Calculated properties

Crystal	Space group	Theory	Atomic volume [Å³ per atom]
NaTlBr2Cl2	Cm, No. 8	r²SCAN+D3(BJ)	28.1